Calculations on BH₃* → BH₂* + H* on Mo(110) precovered with 8.0 O/nm² (A = 1.12 nm²) with r²SCAN+rVV10//rev-vdW-DF2 (remark: not checked against measurements; the layer rearranges into a higher form than its reference, and a lower one may exist) yield a reaction energy (each species adsorbed separately) of -0.22 eV.
With RPBE//rev-vdW-DF2, we obtain for iodine loss from adsorbed SiFI₂ (SiFI₂* → SiFI* + I*) on the Si/Ti-terminated C54-TiSi₂(131) slab with bulk axes a < b < c (remark: not checked against measurements) a reaction energy (each species adsorbed separately) of -0.80 eV.
Calculations on bond cleavage in HCHO* yielding HCO* and H* on the Mo/N-terminated (001) facet of β-phase Mo₂N with optB88-vdW//rev-vdW-DF2 (remark: not checked against measurements) yield a reaction energy (each species adsorbed separately) of -0.03 eV.
Calculations on the reaction Ru(chd)(CO)3 → C9H7O3Ru* + H* (by C-H scission; Ru(chd)(CO)3 = tricarbonyl(1,3-cyclohexadiene)ruthenium) on clean ruthenium (0001) surface (supercell area of 1.01 nm²) with RPBE//r²SCAN+rVV10 (remark: not checked against measurements) yield a reaction energy (from the separated reactants to the adsorbed products) of -0.39 eV.